Simulation summary

Compound & Case & Theory & Calculated band gap E$_{g}$ [eV] \\
\hline
D022 Ni$_{3}$W(100) slab & film 8.9 angstroms in thickness & HSE & 0.00 \\